First-principles data

## CdGe2O4Zn (Cm)
DFT (PBE) results
formation energy per atom: -1.10 eV/atom

## Al4AsIn2N5 (P3m1)
rev-vdW-DF2 results
formation energy per atom: -0.87 eV/atom

## hafnium germanate (HfGeO4) (P2/c)
SevenNet-l3i5+D3(BJ) (machine-learned potential) results
formation energy per atom: -2.56 eV/atom

## GeSi7 (R3)
DFT (PBE) results
formation energy per atom: 0.16 eV/atom

## IrNiRu2 (P3m1)
PET-OMat-S (machine-learned potential) results
formation energy per atom: 0.03 eV/atom

## N5Sc4Y (R-3m)
r2SCAN meta-GGA results
formation energy per atom: -2.14 eV/atom

## PtSiTa (F-43m)
MACE-MPA-0 (machine-learned potential) results
formation energy per atom: -0.38 eV/atom

## Ir2Co3AgAl6 (P-3m1)
DFT (PBE) results
formation energy per atom: -0.55 eV/atom

## NbS4Te4W3 (Pm)
DFT-LDA results
remark: doubtful: it includes the strain energy of another functional's geometry
formation energy per atom: -0.51 eV/atom

## GaInSb2 (P3m1)
PET-MAD-S 1.6 (machine-learned potential) results
formation energy per atom: -0.20 eV/atom

## Sn2Si3Ge5 (C2)
DFT (PBEsol) results
formation energy per atom: 0.04 eV/atom

## Br3Cl3Ru2 (Pm)
DFT-LDA results
remark: doubtful: it includes the strain energy of another functional's geometry
formation energy per atom: -0.69 eV/atom